## antiferrodistortive strontium titanium trioxide, Co replacing Ti (Co_Ti), charge -2, spin 3/2, about Ci symmetry, nucleus: Co with 6 O at 2.05 Å, part of the defect and with the most spin
DD-PBE0 on HSE06 geometries results
remark: not checked against measurements; some of the distortion may be the host's own
e²Qq/h (⁵⁹Co): 116 MHz

## a-SiO2 with 4.1 surface OH sites per nm², band of the C-H stretch of CH bonded to two C and Hf (5 modes per cell) at the reacting site after the step O-H* + (O)2Hf(C5H5)(NMe2)* → (O)3Hf(C5H5)* + HNMe2 (earlier: HfCp(NMe2)3 binds at O-H and loses NMe2 as HNMe2, then the grafted group loses NMe2 as HNMe2 to another O-H), in-plane cell area of 1.5 nm²
r²SCAN+rVV10 results
remark: such values missed their lab check in r2SCAN+rVV10; one small patch, and a learned potential made the glass; the product may have lower forms
ω_harm (lowest mode of the band): 3204 cm^-1
maximum harmonic wavenumber among the band's modes: 3237 cm^-1

## o-hafnium(IV) oxide (Pca2_1), Sr–vacancy defect pair (Sr_Hf–Va_O), lowest-energy structure taken separately for each charge
HSE results
remark: not checked against measurements
change in defect formation energy at -1.5% volumetric strain under hydrostatic deformation, charge state 0: 186 meV
change in defect formation energy at +1.5% volumetric strain under hydrostatic deformation, charge state 0: -192 meV
formation enthalpy change of the defect in charge state 0 with -2% equibiaxial strain in the (001) plane: 186 meV
formation enthalpy change of the defect in charge state 0 with +2% equibiaxial strain in the (001) plane: -260 meV
ΔEf (q = 0) at -1% strain under uniaxial stress along [100]: 56 meV
ΔEf (q = 0) at +1% strain under uniaxial stress along [100]: -61 meV

## clean β-Ga2O3(010) surface, Cl atom (in Cl3Hf; bonded to Hf, and to Ga of the surface; one of 2 alike) of reacted HfCl4 (split into Cl3Hf (on Ga and O) and Cl (on Ga)), at a coverage of 0.73/nm²
r²SCAN on r²SCAN+rVV10 geometries results
remark: the surface is metastable, as it has a lower form; other products may be lower
ground-state Bader charge of Cl: -0.61 e
final-state Bader charge of Cl, including the core-hole charge: 0.07 e
adsorbate Bader electron gain in the core-hole state (overstates charge transfer): 0.29

## amorphous Ga-Zn oxide (Ga:Zn = 1:5), O atom (bonded to 4 Zn at 1.81 to 2.41 Å), defect-free, quenched sample 7
r²SCAN with semicore states results
remark: such values missed their lab check; a learned potential made the glass
¹⁷O QCC (C_Q): 3.65 MHz

## Ga monomer on Pt(100)
r²SCAN+rVV10 results
closest Pt separation at the diffusion saddle point (lowest-barrier hop): 2.40 Å
perpendicular height at the transition state for the most favourable hop, referenced to the clean surface's highest atom: 1.98 Å
Bader charge at the transition state of the lowest-barrier hop: 0.62 e
adatom spin moment magnitude (Hirshfeld) at the lowest-barrier hopping saddle point: 0.00 μ_B

## amorphous InGaZnO_x (In/Ga/Zn molar ratio 2/3/1), O atom (bonded to 1 In and 2 Ga; 3.67 Å from the defect) at an O vacancy holding one H (charge +1; as H on metal; the missing O was bonded to 1 In and 2 Ga; nearest metals Ga at 1.8 Å, In at 2.2 Å, Ga at 2.5 Å, Ga at 3.4 Å and Ga at 3.8 Å)
LAK on r²SCAN geometries results
remark: such values missed their lab check; a learned potential made the glass
¹⁷O QCC (C_Q): 3.85 MHz

## the reaction CH3OH* → CH2OH* + H* on Rh(211) precovered with 2.8 CH2CHCH2 per nm², 1.07 nm² cell
RPBE//rev-vdW-DF2 results
remark: any barrier to entering the layer is left out
ETS − E(gas-phase reactant): 1.16 eV

## missing oxygen atom with 2 added fluorine atoms near the interface of o-Hf0.5Zr0.5O2(100) on a-Al2O3, 0.0 Å deep in a-Al2O3, measured from interface 1
r²SCAN results
remark: one site in one model; not checked against measurements
binding energy (positive if bound) relative to 2 separate atoms of interstitial F 6.0 Å into the orthorhombic Hf0.5Zr0.5O2 (Fermi level at the CBM of orthorhombic Hf0.5Zr0.5O2): 2.39 eV

## elemental ruthenium (Ru) (P6_3/mmc), periodically ordered alloy containing 1 Sb_Ru per 16 Ru lattice sites, Ru15Sb (P-6m2), uncharged cell, stretched in the [0001] direction with all other strains free to relax
GGA-PBEsol results
remark: not checked against measurements; earlier instabilities weren't tested; the pure host has one before its peak
ideal tensile strength σ_ideal at the first Cauchy stress maximum: 35.8 GPa
engineering strain at the peak of the tensile stress–strain curve: 11.2 %
relative change in theoretical tensile strength σth vs. the pure host: -25.0 %

## initially bare monoclinic WO3 (001) surface at a HF coverage of 5.5 nm⁻², reaction HF(g) → HF(surface, split or whole), surface area of 1.08 nm² per cell
RPBE//r²SCAN+rVV10 results
remark: not checked against measurements
ΔEr averaged over coverage from 0 to this value: -0.28 eV
mean reaction energy between 3.7 nm⁻² and this coverage: -0.49 eV

## amorphous InGaZnO_x (In/Ga/Zn molar ratio 2/1/3), O atom (bonded to 2 Ga and 1 Zn; 2.61 Å from the defect) at an O vacancy holding one H (charge -1; as H on metal; the missing O was bonded to 2 In and 2 Zn; nearest metals In at 1.4 Å, In at 2.3 Å, Zn at 2.4 Å, Zn at 3.1 Å and Zn at 3.1 Å)
LAK on r²SCAN geometries results
remark: such values missed their lab check; a learned potential made the glass; it may ionize in a larger cell; metals trap two of the electrons, and in HSE06 such forms are almost never as stable as charge +1
¹⁷O QCC (C_Q): 5.47 MHz

## (2×1)-reconstructed Si0.5Ge0.5(100) surface with each dimer atom capped by a single H, band of the antisymmetric Hf-N stretch of N bonded to two C and Hf (mixed with the rock of CH3 bonded to C; one mode per cell) at the reacting site after the step Si-H* + Hf(NEtMe)4 → Si-Hf(NEtMe)3* + HNEtMe, in-plane cell area of 1.2 nm²
r²SCAN+rVV10 results
remark: one random arrangement of the alloy; the product may have lower forms
average bond length for the stretching mode: 2.007 Å
k∥ (Cartesian, interatomic, along the bond): 20.1 eV/Å²
contribution of the assigned motion to the band: 33 %

## isolated ZnO(0001) slab of 6 cation planes built from the P6_3mc wurtzite phase, clean surface
LDA on r²SCAN+rVV10 geometries results
remark: not checked against measurements; the relaxation didn't fully converge; unsure, as the film's gap is nearly or fully closed in r2SCAN+rVV10; it may have no barrier to the lower form; only metastable
ΔE_vac (P+ surface minus P− surface): -3.82 eV

## Cl at the Σ5 (210)[001] symmetric tilt grain boundary in bcc W, one solute atom per 0.90 nm²
GGA-PBEsol results
remark: only its sign in r2SCAN was checked against measurements; the fracture surfaces are metastable
change in Griffith work of interfacial separation per solute atom (Rice-Wang, negative if embrittling), solute at the energetically preferred site on either fracture surface: -4.28 eV

## the aqueous oxidation of the Si-Ge bond of SiF3-Ge(SiH3)3 (a cluster model of SiGe) by HO2⁻, 3 further explicit waters, etchant at 1 mol/L, multistep oxidation
ωB97M-V/SMD//B3LYP-D4 results
remark: this method missed its lab check; no saddle was found, so a constrained structure stands in for it
electronic energy change from the separated reactants to the first transition state (forming the Si-O bond): -38.7 kJ/mol